{"formula": "monoclinic HfO2(-111) hydroxylated to 2.3 bridged and 2.3 terminal OH groups/nm²", "case": "surface Hf atom (bonded to 6 O, and to Cl of the adsorbate; 1.6 Å below the adsorbate-free surface's top heavy atom; one of 2 alike) beside intact adsorbed AlCl3, θ = 0.76 nm⁻²", "xc": "HSE06 ΔSCF on r2SCAN+rVV10 geometries", "remark": "its lab check passed, but had no case like this; less sure for a transition metal in a compound", "binding energy offset of the hafnium 4f7/2 photoemission peak from the substrate's own peak [eV]": 0.24}